rev-vdW-DF2 run on bare rutile TiO2(110), ordered monolayer of the phosphonic acid C12H27O3P (R-PO(OH)2 → RPO3H* + H*, R = dodecyl, H* on a surface anion), 2.61 molecules per nm², 1 per cell (remark: this kind of calculation missed its lab check; sensitive to the slab's thickness) finished: z_max(molecules) − z_max(uncoated surface), excluding H atoms = 8.9 Å
rev-vdW-DF2 run on bare Pt(111), ordered monolayer of the thiol C11H24S (R-SH → RS* + ½ H2, R = undecyl), 4.28 molecules per nm², 2 per cell (remark: this kind of calculation missed its lab check) finished: z_max(molecules) − z_max(uncoated surface), excluding H atoms = 12.8 Å
rev-vdW-DF2 run on hydroxylated (0001) surface of α-Al2O3 with a bridging OH coverage of 15.3 per nm², ordered monolayer of the silanetriol C4H12O3Si (O-H* + R-Si(OH)3 → O-Si(OH)2R* + H2O, R = butyl), molecular coverage 3.41 nm⁻², 2 per periodic cell (remark: this kind of calculation missed its lab check; the silanes aren't cross-linked) finished: z_max(molecules) − z_max(uncoated surface), excluding H atoms = 6.5 Å
rev-vdW-DF2 run on bare Ru(0001), ordered monolayer of the thiol C6H6S (R-SH → RS* + ½ H2, R = phenyl), 4.54 molecules per nm², 2 per cell (remark: this kind of calculation missed its lab check) finished: z_max(molecules) − z_max(uncoated surface), excluding H atoms = 6.3 Å
rev-vdW-DF2 run on bare Ta(110), ordered monolayer of the carboxylic acid C9H18O2 (R-COOH → RCOO* + ½ H2, R = octyl), 3.72 molecules per nm², 2 per cell (remark: this kind of calculation missed its lab check; a carboxylate has bent over, and binds through its carbon too) finished: z_max(molecules) − z_max(uncoated surface), excluding H atoms = 9.1 Å
rev-vdW-DF2 run on bare Cu(111), ordered monolayer of the thiol C6HF5S (R-SH → RS* + ½ H2, R = pentafluorophenyl), 2.6 molecules per nm², 1 per cell (remark: this kind of calculation missed its lab check; without the metal adatoms that real thiolates bind) finished: z_max(molecules) − z_max(uncoated surface), excluding H atoms = 5.5 Å
rev-vdW-DF2 run on pristine W(110), ordered monolayer of the thiol C7H8S (R-SH → RS* + ½ H2, R = benzyl), molecular coverage 3.54 nm⁻², 1 per periodic cell (remark: this kind of calculation missed its lab check) finished: z_max(molecules) − z_max(uncoated surface), excluding H atoms = 6.1 Å
rev-vdW-DF2 run on pristine Mo(110), ordered monolayer of the carboxylic acid C11H5F17O2 (R-COOH → RCOO* + ½ H2, R = 1H,1H,2H,2H-perfluorodecyl), molecular coverage 3.58 nm⁻², 1 per periodic cell (remark: this kind of calculation missed its lab check; a carboxylate has bent over, and binds through its carbon too) finished: z_max(molecules) − z_max(uncoated surface), excluding H atoms = 14.8 Å
rev-vdW-DF2 run on Si(111) surface whose outermost atoms are each bonded to one terminal H, ordered monolayer of the alkene C10H20 (Si-H* + R-CH=CH2 → Si-CH2CH2R*, R = octyl), molecular coverage 5.21 nm⁻², 2 per periodic cell (remark: this kind of calculation missed its lab check) finished: z_max(molecules) − z_max(uncoated surface), excluding H atoms = 13.1 Å
rev-vdW-DF2 run on bare m-WO3(001) surface, ordered monolayer of the thiol C4H10S (R-SH → RS* + H*, R = butyl, H* on a surface anion), molecular coverage 1.84 nm⁻², 1 per periodic cell (remark: this kind of calculation missed its lab check; protons moved, so the layer isn't quite the equation's product) finished: z_max(molecules) − z_max(uncoated surface), excluding H atoms = 2.1 Å
rev-vdW-DF2 run on pristine Co(0001), ordered monolayer of the carboxylic acid C13H26O2 (R-COOH → RCOO* + ½ H2, R = dodecyl), molecular coverage 4.76 nm⁻², 1 per periodic cell (remark: this kind of calculation missed its lab check) finished: z_max(molecules) − z_max(uncoated surface), excluding H atoms = 15.5 Å
rev-vdW-DF2 run on bare monoclinic HfO2(-111), ordered monolayer of the phosphonic acid C6H6F9O3P (R-PO(OH)2 → RPO3H* + H*, R = 1H,1H,2H,2H-perfluorohexyl, H* on a surface anion), 3.44 molecules per nm², 3 per cell (remark: this kind of calculation missed its lab check) finished: z_max(molecules) − z_max(uncoated surface), excluding H atoms = 9.3 Å